When Au7Sn3Y3 (space group #176) is calculated with r2SCAN, the real part of the relative permittivity at 633 nm is -4.3 and the imaginary part of the dielectric function at 633 nm is 19.